With PET-OMAD-S (machine-learned potential), we obtain for As substituting for S (site 7 of 7) in W2Mo2S7Te (P1) (1 in 14) (remark: doubtful: it includes the strain energy of another functional's geometry) a substitution energy of 1.39 eV.

With DFT (PBE), we obtain for the (110) surface of tetragonal intermetallic TiNbRu2 (P4/mmm) (8.6 Å film) (remark: doubtful) a density of states within about 0.2 eV of the Fermi level of 0.790 states/eV per atom.

Calculations on HgCd2S2Se (P3m1) with DFT (PBEsol) yield a lattice constant a of 4.192 Å, a lattice constant c of 10.27 Å, a density of 6.043 g/cm³, a mean distance to the nearest neighbour of 2.545 Å and a shortest distance between two atoms of 2.514 Å.

With RPBE, we obtain for the (010) surface of monoclinic niobium vanadium oxide NbVO5 (Cm) (9.3 Å film) a theoretical smallest direct gap of 1.827 eV.

Calculations on the (11-20) surface of trigonal Al2InN2As (P3m1) (8.7 Å film) with DFT (PBE) yield a density of states within about 0.2 eV of the Fermi level of 0.064 states/eV per atom.

Calculations on a C_Si center (site 1 of 2) in trigonal Ge3Si (P3m1) (1 in 8) with DFT (PBE) yield a substitution energy of 2.40 eV.

With DFT (PBEsol), we obtain for the (100) surface of YInN2 (P4/nmm) (5.2 Å film) (remark: doubtful: it includes the strain energy of another functional's geometry) a surface energy of 2.19 J/m².

Experiment gives HfTiO4 (Pbcn) a density of 7.21 g/cm³. With DFT (LDA), we obtain for HfTiO4 (P-421m) a lattice constant a of 4.649 Å, a lattice constant c of 6.091 Å, a density of 7.326 g/cm³, a mean distance to the nearest neighbour of 1.951 Å and a shortest distance between two atoms of 1.928 Å.